Calculated properties

With PBEsol ΔSCF on r²SCAN+rVV10 geometries, we obtain for a surface Ru atom (bonded to O and 9 Ru, and to Cl of the adsorbate; 1.1 Å below the adsorbate-free surface's top heavy atom; one of 4 alike) beside reacted SiCl4 (split into Cl2Si (on O and Ru) and 2 × Cl (on Ru)) on Ru(0001)-(2×2) with 0.25 ML of O in hcp sites (adsorbed at an areal density of 0.99/nm²) (remark: its lab check passed, but had no case like this; other products may be lower) a Ru 3d5/2 BE (vs. E<sub>F</sub>, one-point calibration to experiment) of 280.11 eV and a binding energy offset of the ruthenium 3d5/2 photoemission peak from the substrate's own peak of 0.12 eV.
With r²SCAN + a Boltzmann size-effect model, we obtain for blue gold (In<sub>2</sub>Au) (J ∥ [1-10] on (110), single crystal, Fuchs-Sondheimer-type diffuse surfaces with p = 0) (remark: not checked against measurements; its bulk resistivity comes from a calculation that missed its lab check) a film resistivity ρ at t = 5 nm, T = 295 K of 17.3 μΩ·cm, a film resistivity ρ at t = 10 nm, T = 295 K of 12.8 μΩ·cm and a film resistivity ρ at t = 20 nm, T = 295 K of 10.3 μΩ·cm.
With scalar-relativistic MP2, we obtain for a single gas-phase pair of neutral Tc and Rh atoms (head-on approach along the lowest potential curve found, at the stated c.m. energy) (remark: not checked against measurements; far from CCSD(T), as second order isn't enough) a minimum approach distance at an energy of 1 eV of 1.613 Å, a minimum approach distance at an energy of 3 eV of 1.570 Å, a minimum approach distance at an energy of 10 eV of 1.476 Å and a minimum approach distance at an energy of 30 eV of 1.330 Å.
With optB88-vdW//rev-vdW-DF2, we obtain for *HCN → *CN + *H on the N/Ti-terminated TiN(100) facet (remark: the same calculation in rev-vdW-DF2 missed its lab check) an activation barrier relative to the adsorbed reactant of 0.84 eV and a transition-state energy relative to the gas-phase reactant of 0.12 eV.
With r²SCAN molecular dynamics, we obtain for the Si knock-on in silicon nitride (β-Si<sub>3</sub>N<sub>4</sub> type, site 4-fold coordinated by N, 182-atom simulation cell at 0 K, initial velocity along [-0.23 -0.31 0.54 1], 41° from head-on with a bonded atom, N lying 3.8 Å along the initial line of flight and 0.8 Å off it) a peak kinetic energy of the most energetic secondary recoil for a primary recoil of 11.9 eV of 1.7 eV, a peak kinetic energy of the most energetic secondary recoil for a primary recoil of 14.3 eV of 2.0 eV, a peak kinetic energy of the most energetic secondary recoil for a primary recoil of 17.2 eV of 2.3 eV, a peak kinetic energy of the most energetic secondary recoil for a primary recoil of 20.6 eV of 3.0 eV, a peak kinetic energy of the most energetic secondary recoil for a primary recoil of 24.8 eV of 3.6 eV and a peak kinetic energy of the most energetic secondary recoil for a primary recoil of 29.7 eV of 4.1 eV.
Calculations on the reaction O-H* + MoO2Cl2 → O-MoOCl2(OH)* on amorphous HfO2 with 6.7 OH per nm² (1.19 nm² cell, gas at 10 Pa) with transition-state theory on HSE06-D3(BJ)//r²SCAN+rVV10 (remark: r2SCAN+rVV10 missed its lab check on sticking probabilities; a higher saddle may lie on the way; one patch of a glass that a learned potential made; the product can fall back, so it assumes a further step that takes 1 s; with estimated vibrations) yield a lg(r<sub>net</sub> / s⁻¹) per site, competing pathways excluded, T = 150 °C of -1.2, a lg(r<sub>net</sub> / s⁻¹) per site, competing pathways excluded, T = 250 °C of -0.9, a lg(r<sub>net</sub> / s⁻¹) per site, competing pathways excluded, T = 350 °C of -0.9 and a lg(r<sub>net</sub> / s⁻¹) per site, competing pathways excluded, T = 450 °C of -2.3.
Calculations on *HCHO → *CH<sub>2</sub> + *O on the Al/Co-terminated CoAl(110) facet with rev-vdW-DF2 (remark: this method missed its lab check) yield an activation barrier relative to the adsorbed reactant of 0.57 eV and a transition-state energy relative to the gas-phase reactant of -1.17 eV.
Calculations on a single gas-phase pair of neutral B and Cs atoms (lowest-lying state found, classical elastic scattering, repulsive part of the interaction, vs. relative kinetic energy) with scalar-relativistic MP2 (remark: not checked against measurements; the basis may hold a barely bound electron too tightly) yield a transport cross section at 1000 eV of 0.742 Å² and a transport cross section at 3000 eV of 0.309 Å².